Calculated properties

Formula; Space group; Case; Method; Remark; Result
orthorhombic K₂HgSn; Cmcm; -; r2SCAN meta-GGA; -; "Hg quadrupolar coupling constant CQ (absolute value) 558 MHz; position of the highest-frequency peak in the mercury NQR spectrum 282 MHz"
orthorhombic Hf₆FePt₂; Amm2; -; r2SCAN meta-GGA; -; "electric field gradient Vzz at Pt 30.0 ×10²¹ V/m²; quadrupole asymmetry parameter for platinum 0.79"
tetragonal La₂Y₂Ge₂N; I4/mmm; -; r2SCAN meta-GGA; -; worst-axis resistivity scaling figure of merit ρ0 × λ 478 ×10⁻¹⁶ Ω m²
monoclinic Mg₂Pt₂Al₃; C2/m; -; r2SCAN meta-GGA; -; "electric field gradient Vzz at Pt 14.7 ×10²¹ V/m²; quadrupole asymmetry parameter for platinum 0.80"
SrLaAuS3; Cmcm; 197Au Mössbauer spectrum; r2SCAN meta-GGA; -; "Au Mössbauer ΔEQ 1.40 mm/s; electric field gradient Vzz at Au 11.4 ×10²¹ V/m²; quadrupole asymmetry parameter for gold 0.99"
tetragonal YCo₂RuC; P4/mmm; -; r2SCAN with spin–orbit coupling; -; orbital moment μL of Co for spins parallel to the c axis 0.023 Bohr magnetons
orthorhombic YRhIr; Imma; -; r2SCAN meta-GGA; -; "Ir quadrupolar coupling constant CQ (absolute value) 371 MHz; position of the highest-frequency peak in the iridium NQR spectrum 186 MHz"
AuCu3-type UIr₃; -; -; r2SCAN meta-GGA; -; "electric field gradient Vzz at Ir -8.61 ×10²¹ V/m²; quadrupole asymmetry parameter for iridium 0.00; Ir quadrupolar coupling constant CQ (absolute value) 170 MHz; position of the highest-frequency peak in the iridium NQR spectrum 85.0 MHz"
Ti2Pt2Cu2ZnAl; P-4m2; -; r2SCAN meta-GGA; -; "electric field gradient Vzz at Pt -4.98 ×10²¹ V/m²; quadrupole asymmetry parameter for platinum 0.89"
InAlAs₂(110) with a TaN overlayer; -; -; r2SCAN meta-GGA; -; interfacial energy per unit area (γ_int) 0.70 J/m2
Y3Sc2Ga3O12; Ia-3d; at 600 K; r2SCAN meta-GGA; -; "median MFP of heat-carrying phonons 32 nm; median phonon scattering time for heat-carrying modes 8.2 ps"
monoclinic strontium metavanadate (SrV₂O₆); C2/m; Mo dopant on a vanadium site (Mo_V), growth conditions giving the lowest defect formation energy; r2SCAN with HSE06 band edges; The perfect crystal gains by a distortion that a defect or a carrier set off in another calculation, so it is probably unstable at 0 K, and these numbers are for the undistorted form; "formation energy at the VBM for charge state +1 -2.54 eV; formation energy at the VBM for charge state 0 0.69 eV"